DFT results

* amorphous InGaZnO4 of low density (5.53 g/cm³), O atom (bonded to 1 Ga and 2 Zn; 3.20 Å from the defect) at an O vacancy (charge 0; the missing O was bonded to 2 Ga and 2 Zn; nearest metals Ga at 1.2 Å, Zn at 1.8 Å, Zn at 1.9 Å, Ga at 2.6 Å and Ga at 2.9 Å): DFT (r2SCAN) (remark: not checked against measurements; a learned potential made the glass; with the core hole its sign may differ) initial-state O 1s binding-energy shift (relative to its element's mean in the defect-free film) -0.48 eV, initial-state O 1s binding-energy shift (relative to the same atom without the defect) 0.08 eV